Computed values

| compound | symmetry | system | observed | method | remark | result |
|---|---|---|---|---|---|---|
| SrHg3Ga | I4mm, tetragonal | [100] axis strained by +1.5%, remaining dimensions unchanged | - | r2SCAN+SOC | - | electronic density of states near the Fermi level (within about 0.2 eV) 0.418 states/eV per atom |
| 1T-titanium ditelluride | - | uniaxially strained by +1.5% along [1-100] | - | LDA | without LO-TO splitting | ω_max(Γ) 275 cm-1 |
| Zn2Hg4Se5Te | P3m1, trigonal | (10-10) biaxial strain, ε = +2% | - | PBEsol | - | lowest optical phonon frequency at Γ (imaginary shown as negative) 17.50 cm-1 |
| Ni2CuAl3 | P-3m1, trigonal | - | - | EAM (force field) | without LO-TO splitting | ω_max(Γ) 286 cm-1 |
| ordered Ge1.5Si1.5C | Pmm2, orthorhombic | at 6 GPa | - | SevenNet-0 (machine-learned potential) | doubtful: it relaxed to a cell whose proportions differ from the given one's by over 8%; without LO-TO splitting | ω_max(Γ) 749 cm-1 |
| AlZrZnSn | Pmmm, orthorhombic | - | - | SOGGA | - | formation energy per atom -0.4 eV atom⁻¹ |
| HfPd | Pmma, orthorhombic | - | - | HSE06 | - | calculated VBM–CBM gap 0.0 eV |
| B11 TiAg | P4/nmm, tetragonal | [110] axis strained by +2.4%, remaining dimensions unchanged | - | r²SCAN | - | lowest optical phonon frequency at Γ (imaginary shown as negative) 86.02 cm-1 |
| TiZn2Ge | C2/m | - | - | r²SCAN | - | unit-cell parameter a 5.402 angstrom; cell parameter along the b axis 5.390 angstrom; lattice constant c 4.037 angstrom; density 7.098 g/cm³; mean NN distance 2.695 angstrom; average distance d_avg from Ge to the 12 nearest atoms 2.751 angstrom |
| Cs2Cd2SnTe4 | C2/m, monoclinic | - | - | HSE06 | - | formation energy per atom -0.8 eV atom⁻¹ |
| NbV3Ni8 | Immm, orthorhombic | (001) biaxial strain, ε = +1% | - | r²SCAN | without LO-TO splitting | ω_max(Γ) 285 cm-1 |
| Sc2AgGa3 | P3m1 | - | - | PBEsol | - | B_0 91 GPa |
| BaBiSbO6 | P312, trigonal | in the unit cell of BaBiAsO6 | - | AM05 | - | calculated lowest direct bandgap 2.558 eV |
| Cd3SnSe4 | I-42m, tetragonal | uniaxially strained by +1% along [100] | - | HSEsol | - | calculated VBM–CBM gap 1.5 eV |
| Cs3RbAuBr3 | Amm2, orthorhombic | - | - | r²SCAN | - | density 4.058 g/cm³; mean NN distance 3.567 angstrom; unit-cell parameter a 5.103 angstrom; cell parameter along the b axis 14.41 angstrom; lattice constant c 10.25 angstrom; average distance d_avg from Cs to the 6 nearest atoms 3.635 angstrom |
| Sn2S2SeTe | P3m1 | on the lattice of Ti2S2SeTe | - | vdW-DF3-opt2 | - | electronic density of states near the Fermi level (within about 0.2 eV) 0.350 states/eV per atom |
| theta-manganese mononitride | - | [110] axis strained by +3%, remaining dimensions unchanged | unstrained MnN (θ, tetragonally distorted rocksalt, I4/mmm): ordered moment 3.3 μB (for Mn, 298 K, neutron powder diffraction) | r²SCAN | - | electronic density of states near the Fermi level (within about 0.4 eV) 0.297 states/eV per atom; largest normal-mode wavenumber at the simulation cell's Brillouin-zone center 554.5 cm-1; largest on-site spin moment 3.505 Bohr magnetons; E(ε) − E(0) 7.059 meV atom⁻¹; uniaxial stress (tension positive) 7.942 GPa |
| Mn2CoIn | F-43m, cubic | - | - | CHGNet 0.3.0 (machine-learned potential) | not the ground state | lowest optical phonon frequency at Γ (imaginary shown as negative) 112.3 cm-1 |
| ordered W0.25Mo0.75 | Immm, orthorhombic | - | - | PBEsol | - | room-temperature resistivity 6 μΩ-cm |
| In2SeBr2Cl2 | Fmmm, orthorhombic | - | - | r2SCAN+SOC | - | V/N 33 Å3/atom |
| Sr2PdGe | Amm2, orthorhombic | - | - | SCAN+rVV10 | - | calculated VBM–CBM gap 0.0 eV |
| TiNiPd2 | P4/mmm, tetragonal | at 3 GPa | - | HSE06 | - | calculated VBM–CBM gap 0.0 eV |
| Cd6SeTe5 | P3m1, trigonal | - | - | HSE06 | - | V/N 34 Å3/atom |
| InGa2P3 | I-4m2, tetragonal | at 8 GPa | - | GFN1-xTB (tight binding) | - | V/N 21 Å3/atom |
| SrMgZnGa2 | I-4m2, tetragonal | at 1 GPa | - | r²SCAN | - | unit-cell parameter a 4.371 angstrom; lattice constant c 11.25 angstrom; density 4.896 g/cm³; mean NN distance 2.747 angstrom; distance from strontium to the closest atom in its first coordination shell 3.337 angstrom; distance from Sr to its farthest first-shell neighbor 3.561 angstrom |
| V3Mo2Rh | P4/mmm | - | - | r²SCAN | - | ρλ along the c-axis 17.00 10⁻¹⁶ Ω m² |
| Li2O | P42/mnm | -1.5% uniaxial strain along [100] | - | HSE12s | - | calculated lowest direct bandgap 5.508 eV |
| ZrMo2N | P4/nmm, tetragonal | in the unit cell of ZrNb2N | - | r²SCAN | - | lowest optical phonon frequency at Γ (imaginary shown as negative) 82.56 cm-1 |
| TiMnCoSn | F-43m | - | - | r²SCAN | - | unit-cell parameter a 6.023 angstrom; density 8.525 g/cm³; mean NN distance 2.608 angstrom; distance from manganese to the closest atom in its first coordination shell 2.608 angstrom; distance from Mn to its farthest first-shell neighbor 2.608 angstrom |
| Y2CuTe | R3m, rhombohedral | in the unit cell of Y2PdTe | - | HSE06 | - | calculated VBM–CBM gap 0.0 eV |
| ScSCl | P-6m2 | - | - | rev-vdW-DF2 | - | V/N 26 Å3/atom |
| CaTlSeI | R3m | - | - | r2SCAN+rVV10 | - | density 5.595 g/cm³; mean NN distance 3.034 angstrom; unit-cell parameter a 4.319 angstrom; lattice constant c 24.82 angstrom; ⟨d⟩ from the I site to its 3 NNs 3.190 angstrom |